compound  symmetry  system  method  result
GaAlN2  Pna21  temperature: 300  r2SCAN+rVV10  maximum directional lattice thermal conductivity at 300 K from the Boltzmann transport equation with r2SCAN 114.98 W/(m K); isotopically pure average lattice thermal conductivity at 300 K (r2SCAN, BTE) 118.03 W/(m K); τ$_{4ph}$⁻¹/τ$_{tot}$⁻¹ for heat-carrying modes (r2SCAN-BTE, T = 300 K) 2.0 %; phonon MFP at 50% of cumulative κ$_{L}$ at 300 K from the Boltzmann transport equation with r2SCAN 890.4 nm; BTE-calculated LTC along the a axis at 300 K using r2SCAN 110.28 W/(m K); lattice thermal conductivity along the b axis at 300 K (BTE, r2SCAN) 114.54 W/(m K)
double perovskite IrYSr$_{2}$O$_{6}$  P2$_{1}$/c  -  r2SCAN  total magnetic moment per atom 0.20 Bohr magnetons per atom
Th$_{3}$PN$_{3}$  R3m  temperature: 600, bands: hse06, carriers: holes, doping: 19  phonons at Γ and the response to a field (r2SCAN)  static relative permittivity supplied to AMSET 32.1; effective POP energy 58 meV
ZnIn5S8  F-43m  -  r2SCAN  electrical resistivity of a square nanowire 8 nm wide at 300 K (r2SCAN, with any SOC correction) 104.7 μΩ·cm; Drude relaxation time at 300 K 8.0 fs; r2SCAN Ziman electron-phonon resistivity at 77 K, SOC-corrected where applicable 10.99 μΩ·cm; Drude plasma frequency calculated with r2SCAN 2.91 eV; temperature coefficient of the phonon-limited resistivity at 300 K (r2SCAN, with any spin-orbit correction) 0.371 % per K; resistivity along the most resistive direction divided by that along the least resistive (r²SCAN, any spin-orbit correction included) 1.00